Calculated properties

PtCoGe, (010) film, roughly 9 angstroms thick, using the ordered phase's crystallographic axes
functional: HISS
density of electronic states g(E) within roughly 0.2 eV on either side of the Fermi level: 0.412 states/eV per atom

Sc3Ru2IrAl3 (P-62m)
functional: HSE
density of electronic states g(E) within roughly 0.2 eV on either side of the Fermi level: 0.523 states/eV per atom

Mg3PdIn, (001) film, about 9 Å thick (on the ordered crystal's own axes), with Sn for the outermost In
functional: TM
remark: doubtful
density of electronic states g(E) within roughly 0.2 eV on either side of the Fermi level: 0.302 states/eV per atom

(11-20)-oriented BaSc2S3 surface (P-3m1), d_slab = 9.5 Å
functional: r²SCAN
density of electronic states g(E) within roughly 0.2 eV on either side of the Fermi level: 0.498 states/eV per atom